{"compound": "silicon", "space_group": "Fd3̄m", "system": "ordered alloy with N substituting for 1 of 16 Si atoms, Si₁₅N (R3m), uncharged cell, pure shear stress on (111) along [112̄], other stresses zero", "method": "r²SCAN", "remark": "the structure may change to another form before the highest stress; the cell distorts with no load, and only one orientation of that was followed", "volumetric strain at a shear strain of 37.6% [%]": -5.2}
{"compound": "Al₂SbAs", "space_group": "P4̄m2", "system": "fluorine in an interstitial position, alloy with an ordered atomic arrangement", "method": "r²SCAN+rVV10 with HSE06 band edges", "remark": "not converged with the cell's size; a lower state may be missing; spin-orbit coupling matters here, and is left out; a charge may not be stable", "transition level ε(1+/0) measured from the VBM [eV]": 0.04, "transition level ε(1+/0) measured down from the CBM [eV]": 1.29}
{"compound": "subsurface C interstitial in Ru(101̄1)", "system": "C coverage of 1.5 atoms/nm², most favorable site at most 2.15 Å beneath the surface", "method": "r²SCAN+rVV10 on rescaled rev-vdW-DF2 geometries", "remark": "the same calculation in rev-vdW-DF2 missed its lab check on pure metals", "C incorporation energy referenced to gaseous CH₄ minus 2 H₂ (negative means exothermic) [eV]": 2.31, "energy relative to adsorbed C [eV]": 1.76}
{"compound": "O₂Si≡Si• centre near the SiO₂/Si(001) interface, model 2", "system": "0.9 Å into the amorphous SiO2 from interface 1, total charge 0, reaction: Si-Cl + H2O → Si-OH + HCl", "method": "r²SCAN", "remark": "one path at one site in one model; only H's modes are counted, with one too many at the saddle; not checked against measurements", "ZPE correction to E_a,fwd with ordinary hydrogen (protium) [eV]": -0.044, "ΔZPE of the forward barrier for D [eV]": -0.031, "zero-point shift of the backward barrier, protium [eV]": 0.059, "zero-point shift of the backward barrier, ²H [eV]": 0.042, "ΔE_ZPE (reaction, H) [eV]": -0.103, "zero-point energy contribution to ΔE of reaction, with deuterium [eV]": -0.073}
{"compound": "decomposition of adsorbed Mo(CO)₆ to adsorbed Mo(CO)₅ and CO over the Mo/N-terminated (001) surface of β-Mo₂N", "method": "rev-vdW-DF2", "remark": "this method missed its lab check; only an estimate, as no saddle converged", "E_TS − E_IS, with the adsorbed reactant as initial state [eV]": 0.35, "E_a,app (from the gas-phase reactant) [eV]": -3.16}
{"compound": "reaction MoCp(CO)2(NO)* → MoCp(CO)2* + NO* on Mo(110) precovered with 9.1 NH per nm²", "system": "slab area 1.75 × 10⁻¹⁴ cm² per cell", "method": "rev-vdW-DF2", "remark": "the layer has a lower arrangement that the search missed; the layer rearranges into a higher form than its reference, and a lower one may exist", "Mo–O distance in the transition state, breaking bond [angstrom]": 2.90, "TS imaginary mode frequency with a frozen slab (absolute value) [cm-1]": 135, "net atomic Bader charges summed over the adsorbate in the transition state [e]": -2.52, "ZPVE correction to the forward barrier height [eV]": -0.01}
{"compound": "bare C54-TiSi2(001)", "system": "C atom (in C6H18HfN3; bonded to 3 H and N; C-N 1.45 Å) of reacted HfCp(NMe2)3 (split into C6H18HfN3 (on Si and Ti) and C5H5 (on Ti)), coverage 0.64 per nm²", "method": "r²SCAN ΔSCF on r²SCAN+rVV10 geometries", "remark": "not checked against measurements; the thin slab distorts; the surface is metastable, as it has a lower form; other products may be lower", "initial-state part of the C 1s shift (relative to C bonded to 3 H and N in gaseous HfCp(NMe2)3, after adding the adsorbate-free surface's work function) [eV]": 1.19}
{"compound": "W segregant at the Ta-terminated Ir(111)/WC-type TaN(0001) coincidence interface", "system": "solute occupying the most open Ir site, one per 1.02 nm², surface cells matched 16:13, rotated by 13.9°, TaN strained 2.7% and 2.7%", "method": "r²SCAN", "remark": "not checked against measurements; an idealized interface, with no sites tried inside the TaN", "segregation energy from substitutional solution in bulk iridium (negative when the solute is bound) [eV]": 1.13}
{"compound": "adsorbate-free Co(0001)", "system": "reaction F* + SiF3* → SiF4 (ligand's removal by a reducing agent's fragment; following SiF4 → SiF3* + F*; the grafted Si is bonded to one Co of the surface), slab model with a 0.84 nm² lateral cell", "method": "r²SCAN+rVV10", "remark": "not checked against measurements", "activation barrier [eV]": 0.72, "reverse reaction barrier relative to the adsorbed product state [eV]": 0.01}
{"compound": "Zn2SnO4 (P4122) with Sb on 6.25% of the Sn sites (7.7×10²⁰ cm⁻³)", "system": "periodic array of neutral dopants, at the undoped r2SCAN lattice, no spin-orbit coupling", "method": "r²SCAN", "remark": "not checked against measurements", "carrier group velocity at the Fermi surface divided by that of the pristine host band, corrected for the array's zone folding": 1, "unfolded spectral weight at the Fermi wave vector k_F [%]": 96, "fraction of the band's weight on antimony at the Fermi surface [%]": 4.5, "pre-doping band weight on the replaced atom at E_F [%]": 1.3}
{"compound": "MoSi2", "space_group": "I4/mmm", "system": "free-standing 2.94 nm thick (110) film, 13 atomic layers, with 5.6 F atoms/nm² adsorbed in an ordered layer on the top face, 300 K, current along [1-1-1]", "method": "PBEsol on rescaled r²SCAN geometries", "remark": "not checked against measurements", "ballistic conductance per unit width [G₀/nm]": 7.94, "ballistic conductance normalised to cross-sectional area [×10¹⁵ S/m²]": 0.209, "Sharvin conductance per unit area relative to the bulk value": 1.35, "σ/σ_bulk in the constant relaxation time approximation with τ = τ_bulk": 0.879, "ballistic conductance relative to the clean film along the same crystal direction": 0.878}
{"compound": "3C-SiC", "space_group": "F-43m", "system": "Cr on Si's site, 3C polytype, charge 0, spin 1, about Td symmetry, nucleus: C with 4 Si at 1.89 Å, 3.62 Å from the atom with the most spin, mean of 12 alike", "method": "PBEsol on HSE06 geometries", "¹³C Fermi contact term a [MHz]": 0.20, "b(¹³C) (where A∥ = a + 2b) [MHz]": 0.47, "spin density integrated over the atom's Voronoi cell [electrons]": 0.001}
{"compound": "α-cristobalite SiO2(101) with 4.9 single silanols per nm²", "system": "band of the O-H stretch of weakly hydrogen-bonded OH bonded to Si (the lower in wavenumber of 2 such; 2 modes per cell) at the reacting site after the step O-H* + RuCpEt(CO)2 → O-Ru(C5H5)(CO)2* + C2H6, 1.6 nm² cell", "method": "rev-vdW-DF2", "remark": "such values missed their lab check in r2SCAN+rVV10; the product may have lower forms", "intensity-weighted mean harmonic frequency [cm-1]": 3607}
{"compound": "indium arsenide", "system": "lead dopant on an indium site, charge state +1, free-carrier scattering neglected, defect concentration 1 × 10²⁰ cm⁻³", "method": "r²SCAN + T-matrix and Boltzmann transport", "remark": "this method missed its lab check on dopants that give free carriers; the defect's scattering is probably a little low; the host's gap nearly or wholly closes in this functional", "relative reduction in κ_ph (300 K) [%]": 31, "defect contribution to the thermal resistivity at 300 K [m K/kW]": 18}
{"compound": "amorphous GeS2", "system": "reaction S-S + CH3OH → S-OCH3 + H-S of one molecule with one S-S bond, at one 2.05 Å bond picked as typical, with the attacked S bonded to 1 S and 1 Ge, and the leaving S to 1 S and 1 Ge at an angle of 101° to the bond, in the product", "method": "r²SCAN+rVV10", "remark": "a learned potential made the glass", "attacked sulfur to leaving sulfur distance [angstrom]": 3.61, "S···O separation of the attacked centre and the guest molecule's O [angstrom]": 1.65, "O–H distance (O from the molecule, H the transferred atom) [angstrom]": 2.54, "distance between the leaving S and the transferred H [angstrom]": 1.35}
{"compound": "quartz-type germanium dioxide", "system": "pair made of a silicon dopant on a germanium site and a fluorine dopant on an oxygen site, C1 geometry, q = +1", "method": "RPBE at r²SCAN's lattice", "d(F–Si) at the defect [angstrom]": 1.604}
{"compound": "interstitial hydrogen in amorphous aluminum tin zinc oxide (Al:Sn:Zn = 1:2:4)", "system": "averaged across sites, E_F at the CBM, relative to half the H₂ energy", "method": "HSE", "remark": "a learned potential made the glass; not checked against measurements; some of its traps are shallow in r2SCAN, and may ionise in a larger cell", "E^f (q = -1) [eV]": 0.00}
{"compound": "bixbyite indium oxide", "system": "pair made of a zinc dopant on an indium site and a gallium dopant on an indium site, charge 0, spin 1/2, on the In site with 6 O at a mean 2.18 Å and the In site with 6 O at a mean 2.19 Å, about C1 symmetry, nucleus: O with 1 Ga at 2.12 Å and 2 In at 2.21 to 2.31 Å, with the most spin", "method": "PBEsol on HSE06 geometries", "remark": "a lower, rearranged state exists", "a_iso(¹⁷O) [MHz]": -24.4, "¹⁷O anisotropic HFCC A_aniso (A∥ = A_iso + 2A_aniso) [MHz]": -85.8, "¹⁷O NQCC [MHz]": -7.47, "spin density integrated over the atom's Voronoi cell [electrons]": 0.586}
{"compound": "am-HfO₂ with a surface F concentration of 6.7 at./nm²", "system": "surface Hf atom (bonded to 3 O and 3 F, and to Cl of the adsorbate; 2.7 Å below the adsorbate-free surface's top heavy atom) beside intact adsorbed TaCl5, adsorbate coverage of 0.84 per nm²", "method": "PBEsol ΔSCF on r²SCAN+rVV10 geometries", "remark": "its lab check passed, but had no case like this; one small patch, and a learned potential made the glass; the surface is metastable, as it has a lower form; its calibration, in a metal, may not carry over; less sure for a transition metal in a compound", "Hf 4f7/2 core-level binding energy (CLBE, from the surface's pre-adsorption vacuum level, aligned to one measured peak) [eV]": 22.22}
{"compound": "substrate-free Hf₀.₅Zr₀.₅O₂ film with a thickness of 6 cation layers, cut parallel to the (100) plane of the polar Pca21 crystal", "system": "polarization along c, Hf and Zr in alternating planes, 1×2 cell, clean surfaces, 2 Lu substituting for Hf and 1 O vacancy per 51 Å² cell, dopants in the central layers", "method": "r²SCAN+rVV10", "remark": "not checked against measurements; includes a rearrangement of a face", "E_sol(Lu), bixbyite Lu₂O₃ consumed, monoclinic HfO₂ released [eV per Lu]": 0.539}
{"compound": "gallium nitride", "system": "pair made of a magnesium dopant on a gallium site and an arsenic dopant on a nitrogen site, charge 0, spin 1/2, about C3v symmetry, nucleus: Ga with 4 N at 1.93 to 2.00 Å, 4.88 Å from the atom with the most spin, mean of 3 alike", "method": "PBEsol on HSE06 geometries", "⁶⁹Ga nuclear quadrupole coupling eQV_zz/h [MHz]": 11.1, "spin density integrated over the atom's Voronoi cell [electrons]": 0.005}
{"compound": "tetragonal barium titanate", "system": "silver dopant on a barium site", "method": "HSE", "remark": "the perfect host is probably unstable at 0 K", "shortest Ag–O bond length, q = +1 [angstrom]": 1.98, "Ag off-site displacement, q = +1 [angstrom]": 1.41, "shortest Ag–O bond length, q = -1 [angstrom]": 2.63, "Ag off-site displacement, q = -1 [angstrom]": 0.26}
{"compound": "zinc-blende GaSb", "space_group": "F-43m", "system": "interstitial Mn", "method": "r²SCAN+rVV10", "remark": "a lower state may be missing; this charge state isn't settled", "Mn local moment for q = +2 (PAW sphere) [μB]": 4.21, "Mn local moment for q = +1 (PAW sphere) [μB]": 3.81}
{"compound": "gas-phase reaction HfCp2Cl2 + Si(OSiH3)3 → HfCp2Cl + SiCl(OSiH3)3", "system": "second reactant: a molecular model of an E′ centre, which is a threefold Si with an unpaired electron; surface modeled: silica", "method": "ωB97X-D3(BJ)", "R_Hf–Cl (reacting bond in reactant 1) [angstrom]": 2.41, "first-reactant Mayer bond order for the Hf–Cl bond that undergoes reaction": 1.03, "Hirshfeld atomic charge on hafnium in reactant 1 [e]": 0.51}